double perovskite Ca2NiWO6 by r2SCAN+U → magnitude of the Ni quadrupole coupling constant 3.32 MHz, highest Ni NQR frequency 1.76 MHz, electric field gradient V_zz at W -3.65 ×10²¹ V/m², asymmetry parameter of the electric field gradient at W 0.38
La2ZnCoO6 (lanthanum zinc cobalt oxide) (R-3) by r2SCAN+U → magnitude of the Zn quadrupole coupling constant 2.19 MHz, highest Zn NQR frequency 0.658 MHz, electric field gradient V_zz at Co 14.2 ×10²¹ V/m², asymmetry parameter of the electric field gradient at Co 0.00, magnitude of the Co quadrupole coupling constant 144 MHz, highest Co NQR frequency 30.9 MHz
CuZn2In intermetallic (P21/m) by r2SCAN → magnitude of the Zn quadrupole coupling constant 7.38 MHz, highest Zn NQR frequency 2.02 MHz, electric field gradient V_zz at In 14.5 ×10²¹ V/m², asymmetry parameter of the electric field gradient at In 0.86, magnitude of the In quadrupole coupling constant 271 MHz, highest In NQR frequency 42.4 MHz
Fe2ZrGa (Pmma) by r2SCAN → magnitude of the Ga quadrupole coupling constant 26.9 MHz, highest Ga NQR frequency 14.1 MHz
ScTiP (scandium titanium phosphide) (P4/nmm) by r2SCAN → magnitude of the Ti quadrupole coupling constant 5.74 MHz, highest Ti NQR frequency 1.23 MHz, electric field gradient V_zz at P 0.02 ×10²¹ V/m²
Sc5NiPd2 intermetallic (Pbam) by r2SCAN → magnitude of the Pd quadrupole coupling constant 122 MHz, highest Pd NQR frequency 34.8 MHz
ScZr2Cu (I4/mmm) by r2SCAN → magnitude of the Cu quadrupole coupling constant 11.6 MHz, highest Cu NQR frequency 5.78 MHz
V2CrIrN (vanadium chromium iridium nitride) (P4/mmm) by r2SCAN → magnitude of the Cr quadrupole coupling constant 13.1 MHz, highest Cr NQR frequency 6.76 MHz, electric field gradient V_zz at N 0.81 ×10²¹ V/m², asymmetry parameter of the electric field gradient at N 0.26, magnitude of the N quadrupole coupling constant 0.403 MHz, highest N NQR frequency 0.329 MHz
Zr5BN4 (I4/m) by r2SCAN → magnitude of the N quadrupole coupling constant 0.240 MHz, highest N NQR frequency 0.198 MHz
Sr2Rh4InSb3 (P-4m2) by r2SCAN → magnitude of the In quadrupole coupling constant 56.3 MHz, highest In NQR frequency 9.38 MHz
Sc2CoNiGa10 intermetallic (P4/mmm) by r2SCAN → magnitude of the Ni quadrupole coupling constant 2.92 MHz, highest Ni NQR frequency 1.46 MHz
Sr3InRhO6 (strontium indium rhodium oxide) (R-3c) by r2SCAN → magnitude of the O quadrupole coupling constant 3.91 MHz, highest O NQR frequency 1.06 MHz
CaMgSn (P4/nmm) by r2SCAN → magnitude of the Mg quadrupole coupling constant 1.36 MHz, highest Mg NQR frequency 0.408 MHz, electric field gradient V_zz at Sn 5.54 ×10²¹ V/m², asymmetry parameter of the electric field gradient at Sn 0.00
MgZrPd intermetallic (P-62m) by r2SCAN → magnitude of the Zr quadrupole coupling constant 14.9 MHz, highest Zr NQR frequency 3.97 MHz
SrAu3Sb (strontium gold antimonide) (Cmcm) by r2SCAN+rVV10 → magnitude of the Sb quadrupole coupling constant 53.6 MHz, highest Sb NQR frequency 15.7 MHz
ZrPt9In2 intermetallic (P4/mmm) by r2SCAN → magnitude of the In quadrupole coupling constant 13.5 MHz, highest In NQR frequency 2.24 MHz